Calculated properties

The point defect Vac_{V}^0 in Ti2VCN2 (I4mm) (30-atom cell, chemical potentials of the pure elements) was studied in GGA-PBEsol, where its formation energy equals 2.6 eV.